{"formula": "PdRuV", "sg": "No. 36", "xc": "r²SCAN", "bulk modulus [GPa]": 231}
{"formula": "Cu2ScLaAs4", "sg": "No. 99", "xc": "r²SCAN", "states at the Fermi level [per eV per atom]": 0.23}
{"formula": "WTa", "sg": "No. 67", "xc": "r²SCAN", "interband ε2 (0.5 eV)": 58, "interband ε2 (0.75 eV)": 35, "interband ε2 (1 eV)": 24, "interband ε2 (1.25 eV)": 22, "interband ε2 (1.5 eV)": 23, "interband ε2 (2 eV)": 21}
{"formula": "AlAu2BaGe", "sg": "No. 129", "xc": "r²SCAN", "electrons per atom (filled shells, Ba 5p)": 6.0, "band centre from the Fermi level (filled shells, Ba 5p) [eV]": -13.27, "electrons per atom (filled shells, Au 5d)": 9.6, "band centre from the Fermi level (filled shells, Au 5d) [eV]": -4.97, "electrons per atom (filled shells, Al 3p)": 2.4, "band centre from the Fermi level (filled shells, Al 3p) [eV]": -2.96}